Computed values

trigonal barium zinc oxysulfide (No. 156), (11-20) facet, film thickness 8.0 Å
functional: PET-OMAD-S+D3(BJ) (machine-learned potential)
surface energy γ: 0.78 J/m²

tetragonal Tl$_{2}$CdGeS$_{4}$ (No. 121), (001) facet, film thickness 16.2 Å
functional: r2SCAN
surface energy γ: 0.85 J/m²

Y2ScCu3 (P4/mmm), (101) surface, 15.9 Å film
functional: PBEsol
surface energy γ: 1.61 J/m²

hexagonal Sc-Pt-Ni-Ga compound ScPtNiGa (No. 186), (11-20) facet, film thickness 10.4 Å
functional: HSEsol
remark: doubtful: it includes the strain energy of another functional's geometry
surface energy γ: 1.76 J/m²

tetragonal Ir-Ni compound IrNi$_{3}$ (No. 123), (110) facet, film thickness 9.2 Å
functional: HSE06
remark: doubtful: it includes the strain energy of another functional's geometry
surface energy γ: 1.72 J/m²

Y3Se2 (R-3c), (10-11) surface, 14.2 Å film
functional: HSEsol
remark: doubtful: it includes the strain energy of another functional's geometry
surface energy γ: 0.93 J/m²

tetragonal Rh-Co compound RhCo$_{4}$ (No. 139), (110) facet, film thickness 3.6 Å
functional: PBEsol
surface energy γ: 2.76 J/m²

trigonal niobium vanadium nitride (Nb$_{3}$VN$_{4}$) (No. 156), (11-20) facet, film thickness 4.7 Å
functional: PBEsol
surface energy γ: 1.54 J/m²

wolframite-type gallium orthotantalate, (010) facet, film thickness 5.6 Å
functional: HISS+SOC
remark: doubtful: it includes the strain energy of another functional's geometry
surface energy γ: 0.75 J/m²

rhombohedral ordered Cd$_{0.25}$Zn$_{0.75}$Se$_{0.5}$Te$_{0.5}$ (No. 160), (11-20) facet, film thickness 6.3 Å
functional: r²SCAN+D4
surface energy γ: 0.44 J/m²

tetragonal LiCdPSe$_{4}$ (No. 82), (100) facet, film thickness 6.2 Å
functional: PBEsol
surface energy γ: 0.22 J/m²

orthorhombic copper sesquioxide (No. 43), (010) facet, film thickness 14.9 Å
functional: LDA
remark: doubtful: it includes the strain energy of another functional's geometry
surface energy γ: 1.44 J/m²

monoclinic titanium copper silicide (Ti$_{4}$CuSi$_{4}$) (No. 12), (010) facet, film thickness 3.6 Å
functional: MACE-MPA-0 (machine-learned potential)
surface energy γ: 2.06 J/m²

Pd2Ni (I4/mmm), (001) surface, 5.4 Å film
functional: PBEsol
surface energy γ: 1.80 J/m²

rhombohedral ordered Sn$_{0.4}$Ge$_{0.6}$Se$_{0.4}$Te$_{0.6}$ (No. 160), (11-20) facet, film thickness 4.2 Å
functional: HISS
remark: doubtful: it includes the strain energy of another functional's geometry
surface energy γ: 0.16 J/m²

Ba2CaCu2ZnO6 (P4/mmm), (101) surface, 11.0 Å film
functional: HSE12s
remark: doubtful: it includes the strain energy of another functional's geometry
surface energy γ: 0.61 J/m²

hexagonal Cr-Ir compound CrIr$_{5}$ (No. 189), (10-10) facet, film thickness 16.2 Å
functional: r²SCAN-L
remark: doubtful: it includes the strain energy of another functional's geometry
surface energy γ: 3.14 J/m²

CaScHf2N4 (Imma), (110) surface, 4.6 Å film
functional: PET-MAD-S 1.6 (machine-learned potential)
surface energy γ: 1.26 J/m²

monoclinic lanthanum scandium nickel sulfide (LaScNiS$_{3}$) (No. 11), (010) facet, film thickness 7.5 Å
functional: r2SCAN
surface energy γ: 0.95 J/m²

BaO6Cl2 (Fdd2), (010) surface, 13.3 Å film
functional: PBEsol
surface energy γ: 0.18 J/m²

trigonal Fe-Co-Pt-Ni compound Fe$_{2}$Co$_{2}$PtNi (No. 164), (10-10) facet, film thickness 10.5 Å
functional: MACE-MPA-0 (machine-learned potential)
surface energy γ: 2.12 J/m²

trigonal Ir-Co-Ni compound IrCo$_{3}$Ni$_{2}$ (No. 156), (11-20) facet, film thickness 7.7 Å
functional: PBEsol
surface energy γ: 2.78 J/m²

orthorhombic Ti-Nb-Ru compound Ti$_{5}$NbRu$_{6}$ (No. 71), (001) facet, film thickness 6.5 Å
functional: PBEsol
surface energy γ: 2.79 J/m²

tetragonal Hf-Ru-Zn compound Hf$_{5}$Ru$_{4}$Zn (No. 123), (101) facet, film thickness 12.6 Å
functional: r²SCAN+SOC
remark: doubtful: it includes the strain energy of another functional's geometry
surface energy γ: 2.81 J/m²

CmO2 (Fm-3m), (311) surface, 9.7 Å film
functional: PBEsol+SOC
surface energy γ: 1.36 J/m²

orthorhombic ordered Ga$_{0.5}$Al$_{0.5}$As$_{0.5}$Sb$_{0.5}$ (No. 25), (100) facet, film thickness 10.5 Å
functional: r²SCAN+rVV10+SOC
remark: doubtful: it includes the strain energy of another functional's geometry
surface energy γ: 0.81 J/m²

MgLaCuP2 (P3m1), (11-20) surface, 6.2 Å film
functional: PBEsol
surface energy γ: 1.06 J/m²

tetragonal palladium phosphide (Pd$_{4}$P) (No. 88), (110) facet, film thickness 3.6 Å
functional: HSE06
remark: doubtful: it includes the strain energy of another functional's geometry
surface energy γ: 1.21 J/m²

trigonal Zr$_{4}$CSb$_{2}$As (No. 164), (11-20) facet, film thickness 9.0 Å
functional: HSE06
remark: doubtful: it includes the strain energy of another functional's geometry
surface energy γ: 1.41 J/m²

hexagonal Sc-Pd-In compound Sc$_{3}$Pd$_{2}$In$_{3}$ (No. 189), (10-10) facet, film thickness 12.8 Å
functional: HISS
remark: doubtful: it includes the strain energy of another functional's geometry
surface energy γ: 1.58 J/m²

SrRh2Bi2 (P21/m), (010) surface, 4.7 Å film
functional: MS0
remark: doubtful: it includes the strain energy of another functional's geometry
surface energy γ: 0.63 J/m²

monoclinic Zr$_{8}$CN$_{2}$ (No. 12), (001) facet, film thickness 4.9 Å
functional: vdW-DF2
remark: doubtful: it includes the strain energy of another functional's geometry
surface energy γ: 1.47 J/m²